{"formula": "TaNb2TeIBr3Cl3", "sg": "Cm", "xc": "r²SCAN, static, by perturbation theory", "largest static nonlinear optical coefficient d for parallel polarisations [pm/V]": 240.23, "static powder d_eff [pm/V]": 101.23}
{"formula": "CaYbSi", "sg": "F-43m", "xc": "HSE", "calculated band-gap energy [eV]": 0.63}
{"formula": "Mo₃N₄", "sg": "Pnnm, no. 58", "xc": "GGA-PBEsol", "volume per atom [Å3/atom]": 10.6}
{"formula": "AgCsSiTe₃", "sg": "C2/m, no. 12", "xc": "HSE", "calculated min. direct gap [eV]": 1.30}
{"formula": "Li₅CuP₂O₈", "sg": "Pm, no. 6", "case": "element: O, hole: whole", "xc": "r²SCAN", "offset of the first spectral maximum above the first inflection [eV]": 2.0}
{"formula": "Y₃Ge₂C₁₂", "sg": "P-3m1, no. 164", "case": "spin-orbit: if heavy", "xc": "r²SCAN", "minimum eigenvalue of the electron-phonon resistivity tensor ρ_e-ph at 300 K [uOhm cm]": 15.70, "ratio of the largest to the smallest principal resistivity": 2.13, "ρ_ph(77 K) from Ziman's formula (r2SCAN, with any SOC correction) [uOhm cm]": 2.71, "d ln ρ_e-ph/dT at T = 300 K (r2SCAN, SOC-corrected where applicable) [% per K]": 0.434, "r2SCAN Drude scattering time τ of electrons at 300 K, including any SOC correction [fs]": 30.8, "r2SCAN plasma energy including any spin-orbit correction [eV]": 2.89}
{"formula": "Ta₇Cu₃O₁₉", "sg": "P6₃, no. 173", "xc": "r²SCAN+U", "density [g/cm^3]": 8.60, "energy relative to competing phases [meV atom⁻¹]": 9}
{"formula": "Zn₂HgAsI₃", "sg": "Pmm2, no. 25", "xc": "r²SCAN+rVV10", "bulk elastic modulus [GPa]": 24}
{"formula": "TiO₂", "sg": "Fd-3m, no. 227", "xc": "QSGW", "calculated band-gap energy [eV]": 7.25, "lab value": "TiO2 (TiO2(B)): band gap = 3.0 eV (n-type)"}
{"formula": "Au₄ZrSc₃ (111) surface", "sg": "Im-3m, no. 229", "xc": "r²SCAN", "E_surf [J/m2]": 1.43}
{"formula": "HfScN₂", "sg": "R-3m, no. 166", "xc": "r²SCAN", "root mean square Fermi velocity [10⁵ m/s]": 9.43, "unscreened plasma frequency along a [eV]": 6.51, "plasma frequency ω_p along b [eV]": 6.51, "plasma frequency along the c axis [eV]": 6.86}
{"formula": "Zr6ReOs2", "sg": "I4/mmm", "case": "gap: HSE06, wavelength: 365, period: 100, width: 30, height: 150", "xc": "Meep, on r²SCAN", "polarization extinction ratio (PER) of the wire grid at 365 nm [dB]": 39.3, "wire-grid polarizer transmittance at 365 nm [%]": 65}
{"formula": "Cu5Zn4Al", "sg": "R-3m", "xc": "r²SCAN, from the Fermi surface", "mean plasma frequency [eV]": 8.79}
{"formula": "BiNa₃Sb₂Se₆ (12-1) surface", "sg": "P-1, no. 2", "xc": "r²SCAN", "E_surf [J/m2]": 0.28}
{"formula": "Cd₃MgSb₄", "sg": "Pc, no. 7", "xc": "r²SCAN+rVV10", "bulk elastic modulus [GPa]": 48}
{"formula": "LuBO3", "sg": "P-62c", "xc": "r²SCAN", "G [GPa]": 49, "Young modulus [GPa]": 128}
{"formula": "Zr₅Li₂N₇", "sg": "C2/m, no. 12", "xc": "phonons alone in r²SCAN, at 300 K", "mean free path of conduction electrons at 300 K with the r2SCAN meta-GGA [nm]": 2.9}
{"formula": "TiZr₂N₄", "sg": "Pnma, no. 62", "xc": "r²SCAN", "density [g/cm^3]": 5.84, "energy relative to competing phases [meV atom⁻¹]": 55, "cohesive energy (E_coh) [eV atom⁻¹]": 6.75}
{"formula": "AuMgAgSiTe₄", "sg": "I-4, no. 82", "xc": "r²SCAN+rVV10", "volume per atom [Å3/atom]": 30.4}
{"formula": "Hf2N2Te", "sg": "Immm", "xc": "HSE", "calculated band-gap energy [eV]": 1.54}
{"formula": "Al₉Ga₂CoSc₃ (100) surface", "sg": "P4/mmm, no. 123", "case": "without spin polarization", "xc": "r²SCAN", "E_surf [J/m2]": 1.57}
{"formula": "type-VIII clathrate Sn", "xc": "HSE", "formation energy per atom [eV atom⁻¹]": 0.07, "lab value": "Sn (grey tin, Fd-3m): formation enthalpy = -2.09 kJ/mol (298 K, relative to white tin)"}
{"formula": "Ag₂GeTe₂Se", "sg": "Cmc2₁, no. 36", "xc": "r²SCAN+rVV10", "density [g/cm^3]": 5.98, "energy relative to competing phases [meV atom⁻¹]": 44, "cohesive energy (E_coh) [eV atom⁻¹]": 3.10}
{"formula": "LuBi3O6", "sg": "P31c", "case": "(10-11) surface", "xc": "r²SCAN", "E_surf [J/m2]": 0.20}